Compound	Symmetry	System	Theory	Remark	Defect formation energy [eV]
strontium nickel copper silicide (Sr$_2$NiCu$_3$Si$_2$)	P3m1	neutral Si-on-Cu antisite defect ($\mathrm{Si_{Cu}}$) (site 1 of 3), 32-atom cell, from the pure elements	PBEsol	-	0.19
Zr-Ta-Zn compound Zr$_5$TaZn$_4$	P4/mmm	neutral vacancy on the Zr sublattice ($\mathrm{V_{Zr}}$) (site 1 of 3), 40-atom cell, from the pure elements	PET-OMat-S (machine-learned potential)	-	1.82
InGa$_3$PAs$_3$	R3m	neutral vacancy on the Ga sublattice ($\mathrm{V_{Ga}}$) (site 2 of 3), 32-atom cell, from the pure elements	r2SCAN+rVV10	-	4.01
Ca-Mg-In compound CaMgIn	P31m	neutral Mg-on-Ca antisite defect ($\mathrm{Mg_{Ca}}$), 27-atom cell, from the pure elements	r2SCAN	-	0.98
Si7C5Ge2	Imm2	neutral Si interstitial, 28-atom cell, from the pure elements	r2SCAN-L	doubtful: it includes the strain energy of another functional's geometry	3.26
Mg$_2$Cd$_5$STe$_6$	Cm	neutral Mg-on-Cd antisite defect ($\mathrm{Mg_{Cd}}$) (site 1 of 5), 28-atom cell, from the pure elements	SevenNet-l3i5 (machine-learned potential)	-	-1.05
hafnium zirconium niobium nitride (HfZrNbN$_3$)	P$\bar{6}$m2	neutral vacancy on the Zr sublattice ($\mathrm{V_{Zr}}$), 48-atom cell, from the pure elements	PET-OMat-S (machine-learned potential)	-	2.86
hafnium rhodium boride (HfRh$_3$B)	Pm$\bar{3}$m	neutral vacancy on the Rh sublattice ($\mathrm{V_{Rh}}$), 35-atom cell, from the pure elements	r2SCAN+rVV10	-	0.42
hafnium iridium antimonide (Hf$_6$IrSb$_2$)	P31m	neutral vacancy on the Hf sublattice ($\mathrm{V_{Hf}}$) (14-fold site), 27-atom cell, from the pure elements	PBEsol	-	2.82
In2Bi2Se5	P-3m1	neutral In-on-Se antisite (next to 3 Bi and 3 In), 36-atom cell, from the pure elements	r2SCAN+D3(BJ)-ATM	-	1.62
zirconium osmium arsenide (ZrOsAs)	P31m	neutral Zr-on-Os antisite defect ($\mathrm{Zr_{Os}}$), 27-atom cell, from the pure elements	PBEsol	-	0.04
magnesium lead tin selenide (MgPbSn$_4$Se$_6$)	P2/m	neutral vacancy on the Sn sublattice ($\mathrm{V_{Sn}}$) (site 2 of 2), 24-atom cell, from the pure elements	HSE06	doubtful: it includes the strain energy of another functional's geometry	0.71
Nb$_5$B$_2$As	Fmmm	neutral B-on-As antisite defect ($\mathrm{B_{As}}$), 32-atom cell, from the pure elements	PBEsol	-	1.49
ordered Sn$_{0.1875}$Ge$_{0.8125}$	Cm	neutral vacancy on the Ge sublattice ($\mathrm{V_{Ge}}$) (site 6 of 13), 48-atom cell, Ge-rich	r2SCAN	-	2.22
Mg$_2$Cd$_3$S$_3$Te$_2$	Cm	neutral vacancy on the Te sublattice ($\mathrm{V_{Te}}$) (next to 1 Cd and 3 Mg), 30-atom cell, from the pure elements	PET-OMAD-S (machine-learned potential)	-	2.78
Ti-Co-Al compound TiCoAl	I4mm	neutral vacancy on the Co sublattice ($\mathrm{V_{Co}}$), 27-atom cell, from the pure elements	PET-OMat-S (machine-learned potential)	-	1.30
TaSn$_2$SSe$_5$	P3m1	neutral S-on-Se antisite defect ($\mathrm{S_{Se}}$) (site 2 of 5), 36-atom cell, from the pure elements	PET-OMAD-S (machine-learned potential)	doubtful: it includes the strain energy of another functional's geometry	-0.19
yttrium iridium platinum silicide (Y$_2$Ir$_3$PtSi$_4$)	P$\bar{4}$m2	neutral vacancy on the Ir sublattice ($\mathrm{V_{Ir}}$) (4-fold site), 30-atom cell, from the pure elements	HSE06	doubtful: it includes the strain energy of another functional's geometry	2.48
tin germanide (Sn$_2$Ge$_5$)	P$\bar{1}$	neutral vacancy on the Sn sublattice ($\mathrm{V_{Sn}}$) (next to 2 Ge and 2 Sn), 28-atom cell, Sn-rich	PET-OMat-S (machine-learned potential)	-	1.60
B$_6$P$_3$AsSb$_2$	Cm	neutral P-on-B antisite defect ($\mathrm{P_{B}}$) (next to 4 P), 36-atom cell, from the pure elements	rev-vdW-DF2	doubtful: it includes the strain energy of another functional's geometry	2.57
Hf$_2$TiSe$_3$Te$_3$	P3m1	neutral vacancy on the Te sublattice ($\mathrm{V_{Te}}$) (site 3 of 3), 36-atom cell, from the pure elements	MS-PBEl	doubtful: it includes the strain energy of another functional's geometry	2.40
Ti-Ru-Al compound TiRu$_5$Al$_4$	P4/mmm	neutral Ru-on-Al antisite defect ($\mathrm{Ru_{Al}}$) (site 1 of 2), 40-atom cell, from the pure elements	HSE06	doubtful: it includes the strain energy of another functional's geometry	2.20
Ga$_3$N$_2$As	P6$_3$mc	neutral vacancy on the Ga sublattice ($\mathrm{V_{Ga}}$) (next to 4 N), 48-atom cell, from the pure elements	PBEsol	doubtful	1.55
lithium strontium copper oxide (LiSr$_2$CuO$_4$)	P4/mmm	neutral vacancy on the Cu sublattice ($\mathrm{V_{Cu}}$), 32-atom cell, from the pure elements	r2SCAN	-	5.07
AgBGeO$_4$	I$\bar{4}$	neutral vacancy on the Ge sublattice ($\mathrm{V_{Ge}}$), 28-atom cell, from the pure elements	SevenNet-l3i5 (machine-learned potential)	-	6.95
ordered Si$_{3.5}$Ge$_{1.5}$C$_2$	P1	neutral Li at an interstitial site ($\mathrm{Li_{i}}$), 28-atom cell, from the pure elements	vdW-DF-cx	doubtful: it includes the strain energy of another functional's geometry	1.06
TiMo3	Cmmm	neutral Ti vacancy, 36-atom cell, Mo-rich	PET-OMAD-S (machine-learned potential)	-	2.73
PbSnSSe	Pm	neutral vacancy on the S sublattice ($\mathrm{V_{S}}$) (next to 1 Pb and 2 Sn), 32-atom cell, from the pure elements	r2SCAN+rVV10+SOC	doubtful: it includes the strain energy of another functional's geometry	2.51
CsTe$_2$O$_6$	Fd$\bar{3}$m	neutral H at an interstitial site ($\mathrm{H_{i}}$), 36-atom cell, from the pure elements	PET-OMAD-S (machine-learned potential)	-	-0.51
MgCdZn2Se4	Pmm2	neutral Se interstitial, 32-atom cell, from the pure elements	r2SCAN+D4	-	1.58
GaAl2As3	Pm	neutral Ga vacancy (site 1 of 2), 24-atom cell, from the pure elements	r2SCAN	doubtful	3.90
magnesium cobalt gallium carbide (MgCo$_6$GaC$_2$)	Fm$\bar{3}$m	neutral vacancy on the C sublattice ($\mathrm{V_{C}}$), 40-atom cell, from the pure elements	PBEsol	-	0.90